Computed values

PBEsol gives GaAlB$_{2}$P$_{4}$ (Amm2) a bulk modulus K of 117 GPa.
MACE-MPA-0 (machine-learned potential) predicts that Sc$_{2}$MnIr$_{2}$Sn (P-3m1) has a bulk modulus K of 116 GPa.
vdW-DF2 predicts that KGaGeS$_{4}$ (I-4) has a bulk modulus K of 23 GPa.
PBEsol gives Lu$_{3}$ScTi$_{2}$Co$_{6}$ (Cm) a mean Sc–neighbor distance (14 nearest neighbors) of 2.885 Å and a mean Lu–neighbor distance (14 nearest neighbors) of 2.902 Å.
mBEEF gives MgCdS2 (R3m) (+0.75% biaxial strain in the (0001) plane) a volume per atom of 24.4 Å3/atom.
v2-sregTM predicts that BaIrF$_{6}$ (R-3m) (-1.5% equibiaxial strain in (11-20)) has a total magnetic moment per atom of 0.12 μ_B/atom.
RPA@r2SCAN gives ScZrRuIr (F-43m) a heat of formation of -0.89 eV atom⁻¹.
PBEsol predicts that Mg$_{2}$AgAlSe$_{4}$ (I-42m) (+0.8% equibiaxial strain in (001)) has a calculated band gap of 1.69 eV.
r2SCAN gives Ca$_{3}$W$_{2}$N$_{6}$ (I4/mmm) (-1.2% equibiaxial strain in (001)) a density of states within about 0.4 eV of the Fermi energy of 0.081 states/eV per atom, an energy relative to the unstrained structure of 4.505 meV per atom and an avg. in-plane stress (+ = tension) of -4.488 GPa.
r2SCAN predicts that Sr$_{3}$CaPt$_{6}$Zn$_{2}$ (R3m) has a crystallographic density D$_{x}$ of 11.40 g/cm³, an average nearest-neighbour interatomic distance of 2.801 Å, a unit-cell parameter a of 5.658 Å, a c of 25.29 Å, a mean Ca–neighbor distance (16 nearest neighbors) of 3.246 Å and a mean Sr–neighbor distance (16 nearest neighbors) of 3.262 Å.
HSE06 gives delafossite CuGaO$_{2}$ a heat of formation of -1.46 eV atom⁻¹.
PBEsol gives Na$_{3}$LiSr$_{2}$O$_{4}$ (Cm) (remark: doubtful) a hole effective mass (harmonic mean over directions) of 1.566 m_e.
HSE12s gives NbAu2Zn3 (P4/mmm) a volume per atom of 16.0 Å3/atom.
r2SCAN+D3(BJ) gives N$_{2}$S$_{3}$O (Cc) a volume per atom of 18.3 Å3/atom.
PBEsol gives Ca6Mg3CdAl2 (I4mm) an aggregate compressional wave velocity V$_{P}$ of 4.739 km/s, a shear sound speed (polycrystalline) of 2.641 km/s and an elastic Debye temperature θ$_{D}$ of 289.6 K.
rev-vdW-DF2 gives KRb3Pd2H4 (Amm2) (remark: doubtful: it includes the strain energy of another functional's geometry) a ΔE$_{mix}$ vs. I4/mmm Rb$_{2}$PdH$_{2}$ and I4/mmm K$_{2}$PdH$_{2}$ of 3.989 meV per atom.